monoclinic Mg$_2$LiTlSe$_4$ (Cm, No. 8)
functional: r²SCAN
electron effective mass: 0.16 m_0

orthorhombic BeZnS$_2$ (Pmn2$_1$, No. 31)
functional: GGA-PBEsol
electron effective mass: 0.39 m_0

monoclinic Y$_2$In$_2$Se$_5$S (Cm, No. 8)
functional: r2SCAN+D3(BJ)
electron effective mass: 0.19 m_0

trigonal RbAlGeBr$_6$ (P312, No. 149)
functional: GGA-PBEsol
electron effective mass: 0.64 m_0

monoclinic MgGeP$_2$O$_8$ (C2/m, No. 12)
functional: r²SCAN
electron effective mass: 0.58 m_0

orthorhombic Ca$_3$GeF$_2$ (Cmcm, No. 63)
functional: r²SCAN
remark: doubtful
electron effective mass: 0.54 m_0

monoclinic Mg$_2$Ge$_3$O$_8$ (C2/m, No. 12)
functional: PBEsol+D3(BJ)
electron effective mass: 0.33 m_0

MgCd2ZnSe4 (P-42m)
functional: GGA-PBEsol
electron effective mass: 0.10 m_0

monoclinic ordered Hf$_{0.5}$Ti$_{0.5}$O$_3$ (Pm, No. 6)
functional: DFT-LDA
remark: doubtful
electron effective mass: 3.20 m_0

trigonal Rb$_3$Cl$_2$Br (P$\bar{3}$m1, No. 164)
functional: WC
electron effective mass: 0.41 m_0

tetragonal BaPbMo$_2$O$_8$ (I$\bar{4}$, No. 82)
functional: r²SCAN
electron effective mass: 1.34 m_0

trigonal H$_2$As$_2$ZrO$_6$ (P$\bar{3}$m1, No. 164)
functional: OFR2
electron effective mass: 0.71 m_0

LiScSSe (P3m1)
functional: mBEEF
electron effective mass: 1.17 m_0

YLuF2Cl4 (C2)
functional: DFT-LDA
remark: doubtful
electron effective mass: 2.00 m_0

rhombohedral Ge$_8$S$_3$Se$_4$Te (R3m, No. 160)
functional: r²SCAN
remark: doubtful: the gap is so narrow that the bands may be inverted
electron effective mass: 0.25 m_0

orthorhombic CdSn$_2$O$_5$ (Cmcm, No. 63)
functional: r²SCAN
electron effective mass: 0.22 m_0

trigonal RbAgTiF$_6$ (P312, No. 149)
functional: r²SCAN
remark: doubtful
electron effective mass: 6.43 m_0

orthorhombic Ca$_3$Hf$_2$ZrO$_9$ (Cmmm, No. 65)
functional: AK13
electron effective mass: 0.66 m_0

orthorhombic MgSc$_2$O$_4$ (Cmcm, No. 63)
functional: GGA-PBEsol
electron effective mass: 1.11 m_0

orthorhombic Ca$_3$MgC$_8$ (Immm, No. 71)
functional: GGA-PBEsol
electron effective mass: 0.47 m_0

hexagonal CsScS$_2$ (P6$_3$/mmc, No. 194)
functional: TM
electron effective mass: 0.53 m_0

Zn3CdSeS2Te (Cm)
functional: GGA-PBEsol
electron effective mass: 0.12 m_0

monoclinic Cd$_2$Si$_2$P$_3$Bi (C2, No. 5)
functional: r2SCAN+D3(BJ)-ATM
electron effective mass: 0.17 m_0

rhombohedral Ir$_4$SeS$_3$F$_4$ (R3m, No. 160)
functional: r2SCAN+D3(BJ)
electron effective mass: 1.63 m_0

tetragonal RbZnP (P4/nmm, No. 129)
functional: mBJ
electron effective mass: 0.30 m_0

Pb2MgS2Se (P-3m1)
functional: OFR2
electron effective mass: 0.27 m_0

monoclinic BaSrCaTeO$_6$ (Cm, No. 8)
functional: r²SCAN
electron effective mass: 0.50 m_0

tetragonal Rb$_2$MgSiSe$_4$ (I$\bar{4}$2m, No. 121)
functional: mBJ
electron effective mass: 0.72 m_0

tetragonal ZrPbO$_4$ (I4$_1$/a, No. 88)
functional: MS-PBEl
electron effective mass: 0.39 m_0

Ag2PtF6 (R-3)
functional: r²SCAN
remark: doubtful
electron effective mass: 3.80 m_0

monoclinic Hf$_3$TeS$_2$H$_3$Br$_3$ (Cm, No. 8)
functional: rVV10
remark: doubtful
electron effective mass: 0.66 m_0

tetragonal BeZn$_3$S$_4$ (I$\bar{4}$2m, No. 121)
functional: GGA-PBEsol
electron effective mass: 0.22 m_0